We ran r²SCAN ΔSCF on r²SCAN+rVV10 geometries on a P atom (bonded to 3 O of the surface) of reacted PCl3 (split into P (on O) and 3 × Cl (on Al)) on clean α-Al₂O₃(0001) (at a coverage of 0.73/nm²) (remark: not checked against measurements; other products may be lower) and found that its core-level P 2p3/2 binding-energy shift (relative to P bonded to 3 Cl in gaseous PCl3) is -1.59 eV, its initial-state part of the P 2p3/2 shift (relative to P bonded to 3 Cl in gaseous PCl3) is -0.70 eV and its final-state (screening) part of the P 2p3/2 shift (relative to P bonded to 3 Cl in gaseous PCl3) is -0.89 eV.
When a P atom (in Cl2P; bonded to 2 Cl, and to Si of the surface) of reacted PCl3 (split into Cl2P (on Si) and Cl (on Si)) on Si(100)-(2×1), with one H on each dimer atom (coverage 0.85 per nm²) is calculated with r²SCAN ΔSCF on r²SCAN+rVV10 geometries (remark: not checked against measurements; other products may be lower; less sure, as electrons probably drifted into a level that the hole pulls down), the core-level P 2p3/2 binding-energy shift (relative to P bonded to 3 Cl in gaseous PCl3) is -3.65 eV and the final-state (screening) part of the P 2p3/2 shift (relative to P bonded to 3 Cl in gaseous PCl3) is -2.21 eV.
When a P atom (bonded to 3 H, and to Ir of the surface) of intact adsorbed PH3 on bare Ir(111) slab (at a coverage of 0.98/nm²) is calculated with PBEsol ΔSCF on r²SCAN+rVV10 geometries (remark: not checked against measurements; at best metastable, as a reacted form is lower), the core-level P 2p3/2 binding-energy shift (relative to P bonded to 3 H in gaseous PH3, after adding the adsorbate-free surface's work function) is -0.66 eV.
When a P atom (bonded to 3 Cl, and to Ni of the surface) of intact adsorbed PCl3 on bare NiAl(110) (coverage 1.08 per nm²) is calculated with r²SCAN ΔSCF on r²SCAN+rVV10 geometries (remark: not checked against measurements; at best metastable, as a reacted form is lower), the core-level P 2p3/2 binding-energy shift (relative to P bonded to 3 Cl in gaseous PCl3, after adding the adsorbate-free surface's work function) is -2.86 eV, the initial-state part of the P 2p3/2 shift (relative to P bonded to 3 Cl in gaseous PCl3, after adding the adsorbate-free surface's work function) is 0.71 eV and the final-state (screening) part of the P 2p3/2 shift (relative to P bonded to 3 Cl in gaseous PCl3, after adding the adsorbate-free surface's work function) is -3.57 eV.
When a P atom (in ClP; bonded to Cl, and to O and 2 Ru of the surface) of reacted PCl3 (split into ClP (on O and Ru) and 2 × Cl (on Ru)) on Ru(0001)-(2×2) with 0.25 ML of O in hcp sites (at a coverage of 0.99/nm²) is calculated with RPBE ΔSCF on r²SCAN+rVV10 geometries (remark: not checked against measurements; other products may be lower), the core-level P 2p3/2 binding-energy shift (relative to P bonded to 3 Cl in gaseous PCl3, after adding the adsorbate-free surface's work function) is -4.18 eV.
When a P atom (bonded to 3 H, and to Mo of the surface) of intact adsorbed PH3 on bare Mo(110) slab (at a coverage of 0.89/nm²) is calculated with PBEsol ΔSCF on r²SCAN+rVV10 geometries (remark: not checked against measurements; at best metastable, as a reacted form is lower), the core-level P 2p3/2 binding-energy shift (relative to P bonded to 3 H in gaseous PH3, after adding the adsorbate-free surface's work function) is -2.75 eV.
When a P atom (in F4P; bonded to 4 F, and to O of the surface) of reacted PF5 (split into F4HOP (with OH from the slab, with no bond to the surface) and F (on Si)) on SiO₂(101) (α-cristobalite, single SiOH: 4.9 nm⁻²) (at a coverage of 0.61/nm²) is calculated with HSE06 ΔSCF on r²SCAN+rVV10 geometries (remark: not checked against measurements; other products may be lower), the core-level P 2p3/2 binding-energy shift (relative to P bonded to 5 F in gaseous PF5) is -2.00 eV.
When a P atom (in PH2; bonded to 2 H, and to Si and Ti of the surface) of reacted PH3 (split into PH2 (on Si and Ti) and H (on Si and Ti)) on clean (001) face of TiSi₂ in the C54 structure (at a coverage of 0.64/nm²) is calculated with PBEsol ΔSCF on r²SCAN+rVV10 geometries (remark: not checked against measurements; the thin slab distorts; the surface is metastable, as it has a lower form; other products may be lower), the core-level P 2p3/2 binding-energy shift (relative to P bonded to 3 H in gaseous PH3, after adding the adsorbate-free surface's work function) is -3.36 eV.
We ran r²SCAN ΔSCF on r²SCAN+rVV10 geometries on a P atom (in PH2; bonded to 2 H, and to 2 Si of the surface) of reacted PH3 (split into PH2 (on Si) and H (on Si)) on bare (010) surface of NiSi (space group Pnma, b < a and b < c) (at a coverage of 0.89/nm²) (remark: not checked against measurements; the thin slab distorts; the surface is metastable, as it has a lower form; other products may be lower) and found that its core-level P 2p3/2 binding-energy shift (relative to P bonded to 3 H in gaseous PH3, after adding the adsorbate-free surface's work function) is -2.00 eV, its initial-state part of the P 2p3/2 shift (relative to P bonded to 3 H in gaseous PH3, after adding the adsorbate-free surface's work function) is 1.77 eV and its final-state (screening) part of the P 2p3/2 shift (relative to P bonded to 3 H in gaseous PH3, after adding the adsorbate-free surface's work function) is -3.77 eV.